Task: estimate the HSE06 result for neutral antisite zinc on the palladium sublattice (Zn_Pd) (site 2 of 2) in ZrPd₆Zn (P4/mmm) (32-atom cell, from the pure elements) (remark: doubtful: it includes the strain energy of another functional's geometry).
Answer: formation energy -0.62 eV

Q: What does MS-PBEl give for MgCd₄ZnTe₆ (P3m1) (remark: doubtful: it includes the strain energy of another functional's geometry)?
A: The formation energy is -0.52 eV per atom.

Task: estimate the LDA result for the (100) face of MgMnP (P4/nmm) (9.3 Å film) (remark: doubtful: it includes the strain energy of another functional's geometry).
Answer: surface energy 1.77 J/m²

Task: estimate the HSE06 result for Cd₄Hg₂Se₅Te (Cm).
Answer: volume 30.2 Å³ per atom

Q: What does PBEsol give for Mg₃La₃AuIn₂ (P31m)?
A: The density of states within about 0.4 eV of the Fermi level is 0.837 states/eV per atom.

Task: estimate the HSE06 result for the (100) surface of La2Cr2CSi2 (I4/mmm) (4.0 Å film).
Answer: magnetic moment 0.86 μB per atom

Q: What does r²SCAN give for PdAu₂Ag₅ (Pbam)?
A: The formation energy is -0.09 eV per atom.

Q: What does HSE06 give for Pd substituting for Ni (6-fold site) in La7Ni16 (Fmm2) (1 in 32)?
A: The density of states within about 0.4 eV of the Fermi level is 0.392 states/eV per atom.

Task: estimate the MS-PBEl result for the (100) face of Mg₃S₂Se (Immm) (7.4 Å film).
Answer: ionization energy 5.26 eV

Q: What does PBEsol give for RbBa2TaO5 (Immm)?
A: The bulk modulus is 91 GPa.

Q: What does PBEsol give for the (100) face of CdHg₂Zn₂Te₅ (C2) (20.0 Å film)?
A: The computed band gap is 0.80 eV.

Task: estimate the HSE06 result for a neutral vacant aluminum site (Va_Al) in L21 HfCu₂Al (32-atom cell).
Answer: density of states within about 0.4 eV of the Fermi level 0.252 states/eV per atom